Within hybrid DFT (HSE06), Ti4Nb3Pd [Pmmm] is found to have a density of electronic states g(E) within roughly 0.4 eV on either side of the Fermi level of 1.152 states/eV per atom.
Within hybrid DFT (HSE06), lead-site indium (In(Pb)) in tetragonal PbCdZn2Se4 [No. 82] (1 in 4) is found to have a calculated largest gap near EF of 0.573 eV and a calculated HOMO-LUMO gap of 0.000 eV.
Within OFR2, S substituting for Te in MgCd3Te4 [P-43m] (1 in 16) is found to have a calculated largest gap near EF of 1.237 eV and a calculated HOMO-LUMO gap of 1.237 eV.
Within DFT (r2SCAN), the (10-10) hexagonal ZrNiGa surface [No. 189] (11.8 Å film) is found to have a mean NN distance of 2.546 Å, a film thickness t from the outermost nuclear positions of 10.42 Å and a shortest interatomic contact of 2.458 Å.